HSE gives the (110) face of Y<sub>4</sub>AgIn (P4/mmm, no. 123) (film 5.0 angstroms in thickness) a theoretical E<sub>g</sub> of 0.00 eV.
HSE gives a (11-20) film of RhCo3Pt (about 8 Å thick) a theoretical E<sub>g</sub> of 0.00 eV.
HSE12s gives a (11-20)-oriented film of LaFe<sub>2</sub>Si (thickness ≈ 8 Å, indices referred to the ordered cell, Ni substituted for the outermost Fe) a theoretical E<sub>g</sub> of 0.00 eV.
HSE predicts that the (100) face of Cu<sub>5</sub>Zn<sub>2</sub>Al (I4/mmm, no. 139) (film 9.3 angstroms in thickness) has a theoretical E<sub>g</sub> of 0.00 eV.
HSE predicts that RbNbI<sub>4</sub>Cl<sub>2</sub> (P-1, no. 2) has a theoretical E<sub>g</sub> of 1.23 eV.
r2SCAN+rVV10 predicts that the (010) face of NaNiO<sub>2</sub> (Pmmn, no. 59) (film 4.5 angstroms in thickness) has a theoretical E<sub>g</sub> of 0.00 eV.
GGA-PBEsol predicts that the (010) face of Mn<sub>2</sub>TiS<sub>4</sub> (C2/m, no. 12) (film 4.9 angstroms in thickness) has a theoretical E<sub>g</sub> of 0.00 eV.
GGA-PBEsol predicts that the (11-20) face of YInSn (P3m1, no. 156) (film 6.9 angstroms in thickness) has a theoretical E<sub>g</sub> of 0.00 eV.
HSE gives a (100) film of InP (about 14 Å thick, with N for the outermost P) a theoretical E<sub>g</sub> of 0.80 eV.
r²SCAN gives the (11-20) face of PdNiF<sub>6</sub> (R-3, no. 148) (film 9.8 angstroms in thickness) a theoretical E<sub>g</sub> of 1.00 eV.
HSEsol predicts that Cs<sub>4</sub>CaF<sub>5</sub> (I4/m, no. 87) has a theoretical E<sub>g</sub> of 0.00 eV.
HSE predicts that the (10-10) surface of ScZn2 (P63/mmc) (4.5 Å film) has a theoretical E<sub>g</sub> of 0.00 eV.
r²SCAN predicts that the (10-10) surface of MgVN2 (R-3m) (6.7 Å film) (remark: doubtful: the gap is so narrow that the bands may be crossed or inverted) has a theoretical E<sub>g</sub> of 0.11 eV.
HISS predicts that the (001) face of La<sub>2</sub>Rh<sub>2</sub>Zn (C2/c, no. 15) (film 11.5 angstroms in thickness) has a theoretical E<sub>g</sub> of 0.00 eV.
GGA-PBEsol gives the (110) surface of RuCuAl3 (I4mm) (8.8 Å film) a theoretical E<sub>g</sub> of 0.00 eV.
HSE gives a (10-10) film of ZrAuIn (about 12 Å thick (on the ordered crystal's own axes), with Pd for the outermost Au) a theoretical E<sub>g</sub> of 0.00 eV.
GGA-PBEsol gives the (100) face of Hf<sub>2</sub>Ni<sub>2</sub>Zn<sub>3</sub> (C2/m, no. 12) (film 12.3 angstroms in thickness) a theoretical E<sub>g</sub> of 0.00 eV.
rMS-RPBEl predicts that an atomically thin sheet of TeAsI (P2<sub>1</sub>/m, no. 11) (2-layer slab) has a theoretical E<sub>g</sub> of 1.14 eV.
HSE gives the (100) face of Al<sub>2</sub>BAs<sub>3</sub> (Imm2, no. 44) (film 11.2 angstroms in thickness) a theoretical E<sub>g</sub> of 1.45 eV.
DFT-LDA gives Al<sub>2</sub>NP (R3m, no. 160) a theoretical E<sub>g</sub> of 0.00 eV.
As measured, bulk HfZr2 (phase not stated) has a band gap of 0 eV (a metal, no gap). HSE predicts that the (11-20) face of HfZr<sub>2</sub> (P6/mmm, no. 191) (film 9.9 angstroms in thickness) has a theoretical E<sub>g</sub> of 0.00 eV.
SG4 gives the (001) face of Ca<sub>4</sub>Rh<sub>2</sub>Zn<sub>3</sub> (C2/m, no. 12) (film 13.1 angstroms in thickness) a theoretical E<sub>g</sub> of 0.00 eV.
r²SCAN predicts that an atomically thin sheet of NbS<sub>2</sub>H (R3m, no. 160) (2-layer slab) has a theoretical E<sub>g</sub> of 2.23 eV.
GGA-PBEsol predicts that the (100) face of Rb<sub>2</sub>CdF<sub>2</sub>Cl<sub>2</sub> (I4/mmm, no. 139) (film 4.6 angstroms in thickness) has a theoretical E<sub>g</sub> of 4.02 eV.